Simulation summary

formula  space group  system  functional  remark  work function [eV]
GdPt2In  P6_3/mmc, hexagonal  (10-10) slab, 3.9 Å film  r2SCAN  doubtful  3.60
Hf4NiSn  P4/mcc, tetragonal  (101) slab, 8.4 Å film  r2SCAN  -  3.73
Y3NbRu4  P4/mmm, tetragonal  (110) slab, 11.6 Å film  HSE06  -  3.60
Y8Ag2Ga  C2/m, monoclinic  (110) slab, 9.8 Å film  r2SCAN  -  2.94
Ru2Pt3  R-3m, rhombohedral  (10-11) slab, 7.0 Å film  r2SCAN  -  5.23
NbFeGe  Pnma, orthorhombic  (010) slab, 9.5 Å film  PBEsol  -  4.59
SrPt2ZnGe  I-4m2, tetragonal  (100) slab, 10.8 Å film  HISS  -  3.87
NiSeS  -  nitrogen replacing sulfur in a sheet, 25% N  HSE06  doubtful: this method may have relaxed the cell to another structure than the given one  5.44
Cs2TaBr6  Fm-3m, cubic  (110) slab, 15.1 Å film  PBEsol  -  3.83
Hf4C3  R-3m, rhombohedral  (10-11) slab, 5.6 Å film  r2SCAN  -  4.32
Ti2Al  P-62m  (10-10) surface, 8.7 Å film  SG4  -  3.35
NiCuS4  -  phosphorus replacing sulfur (site 2 of 2) in a sheet, 1 in 24  HSE12  -  5.36
ZrAgAl  -  (100) film, about 11 Å thick, with Pd for the outermost Ag  PBEsol  -  3.96
Mg6PtAg2  P-3m1, trigonal  (10-11) slab, 3.7 Å film  PBEsol  doubtful  3.25
Y4PtIn3  P4/mmm  (110) surface, 5.0 Å film  HSE06  -  3.21
Zr2Zn3  Fdd2, orthorhombic  (100) slab, 4.6 Å film  optPBE-vdW  -  4.34
HfTiSi  Pnma, orthorhombic  (010) slab, 3.6 Å film  r2SCAN+SOC  -  3.49
KOsOCl4  C2/m  sheet, 2 layers  vdW-DF2  doubtful  7.10
Hf2TiN3  P2_1/m, monoclinic  (100) slab, 5.4 Å film  LDA  -  4.21
Au6Ag2In  C2/m  (010) surface, 8.3 Å film  r2SCAN  -  4.76
BaMgPtGe2  I-4m2, tetragonal  (100) slab, 6.6 Å film  LDA  -  3.59
PtTeSe4  C2/m  sheet, 3 layers  rVV10  -  5.17
ordered ScTa0.5Nb0.5Ge  -  (001)-oriented slab, about 15 Å thick, with Hf for the outermost Sc  r2SCAN  -  2.96
LaNi2SnP  P4/nmm, tetragonal  (100) slab, 8.5 Å film  LDA  -  4.16
AlP3  -  (10-11)-oriented slab, about 10 Å thick, with Ge for the outermost Al  PBEsol  -  4.43
Zr3Sn  Pm-3m, cubic  (111) slab, 12.7 Å film  r2SCAN+SOC  -  4.07
ordered Ca3Ga0.5Al0.5  I4/mmm, tetragonal  (100) slab, 13.1 Å film  HISS  -  3.03
Au2Al  -  (001)-oriented slab, about 11 Å thick, with Ag for the outermost Au  HSE06  -  3.92
Bi2Te3 (bismuth telluride)  -  chlorine replacing tellurium (site 2 of 3) in a sheet, 1 in 18  r2SCAN  doubtful  4.09
Ti2TaBi  -  (110)-oriented slab, about 12 Å thick  LDA  -  4.08
FeCo3Pd2  P-3m1  (10-10) surface, 9.0 Å film  r2SCAN  -  4.64
Sr3Al2Ge2  Immm, orthorhombic  (010) slab, 7.2 Å film  r2SCAN  -  3.37